DFT results

Mg₆MnNiO₈ (P4/mmm, no. 123); PBE+U; magnetic moment: 0.2 μB/atom
Ti₄IrAu₃ (P4/mmm, no. 123); WC; density of states within about 0.2 eV of the Fermi level: 1.417 states/eV per atom
PtP₂SnSe₆ (C2, no. 5); HSE06@PBE; computed smallest direct gap: 1.312 eV
TiCoCu2 (Pmmm), +1.5% uniaxial strain along [100]; WC; magnetic moment: 0.1 μB/atom
CoMo₂ (Fmmm, no. 69); PBEsol; formation energy: 0.0 eV/atom
TaVO₅ (P2₁/m, no. 11); r²SCAN; hole mass (harmonic mean over directions): 2.424 m_e
GaAl₅As₆ (Pmm2, no. 25), uniaxial ε_[010] = +2%, ε⊥ = 0; PBE0@PBE; computed band gap: 2.6 eV
ordered Hf₁.₅Ti₀.₅AlC (P3m1, no. 156), (101̄0) plane strained biaxially by -0.75%; PBEsol; computed band gap: 0.0 eV